Computed values

monoclinic ZrO₂, calcium replacing zirconium, charge state -1, total spin 1/2, approximate point group C1 by hybrid DFT (HSE06) (remark: this charge is never the stable one) => N↑ − N↓ summed over all Ca atoms 0.00 electrons, N↑ − N↓ summed over all O atoms 1.03 electrons, N↑ − N↓ summed over all Zr atoms -0.03 electrons